DFT results

AlB2-type ZrB2 (P6/mmm)
functional: DFT (PBEsol)
formation energy: -1.08 eV atom⁻¹
lab value: formation enthalpy = -76.7 kcal/mol, or -1.11 eV/atom (298 K)

ε-SnAg3, uniaxial ε_[010] = +1.5%, ε⊥ = 0
functional: hybrid DFT (HSE06)
lowest optical-branch frequency at the BZ center (negative for an imaginary mode): 60.71 cm⁻¹